Calculated properties

r2SCAN+U gives WB2O5 (P21/c, #14) a shear elastic modulus of 146 GPa and a Young's modulus of 366 GPa. r2SCAN+rVV10 predicts that the Na2HgSn(110) surface (Cmcm, #63) has an E_vac − E_F of 3.16 eV. r2SCAN+rVV10 predicts that AgTiNbO5 (Cm) has a density of 5.45 g cm⁻³, an energy above the lowest-energy combination of other phases of 43 meV/atom and an E_coh of 6.19 eV atom⁻¹. r2SCAN+rVV10 predicts that SrHo2Te4 (P2/m, #10) has a density of 6.14 g cm⁻³ and an energy above the lowest-energy combination of other phases of 20 meV/atom. r2SCAN+D4 predicts that the (01-11) surface of TeS (P3121) has a specific surface energy of 0.22 J/m^2. r2SCAN+rVV10 gives ZrP2S6 (C2/m, #12) a volume of 24.6 A^3/atom. DFT-r2SCAN predicts that MgTcB4 (Cmmm) has a volume of 9.5 A^3/atom. the learned potential PET-MAD, at its own relaxed structure and not DFT's predicts that CuSnP (Pca21, #29) has an equilibrium volume predicted by a machine-learned interatomic potential of 18.46 A^3/atom, a formation energy from a machine learning potential at its own optimized geometries of 0.080 eV atom⁻¹ and a machine-learned force field energy above the hull of competing phases at MLFF-optimised geometries of 171 meV/atom. DFT-r2SCAN gives Li2AgSiO4 (P42/m, #84) an E_f of -2.02 eV atom⁻¹. DFT-r2SCAN predicts that the Sc3ZrO6(30-1) surface (P21/m, #11) has an E_vac − E_F of 3.21 eV. Experiment gives BaB2O4 (R3c) a density of 3.84 g/cm³ (β, single crystal). DFT-r2SCAN gives beta-BBO (BaB2O4) a density of 3.83 g cm⁻³, an energy above the lowest-energy combination of other phases of 8 meV/atom and an E_coh of 6.58 eV atom⁻¹. DFT-r2SCAN gives Rb2SrTc2O5F2 (I4/mmm, #139) a volume of 14.5 A^3/atom.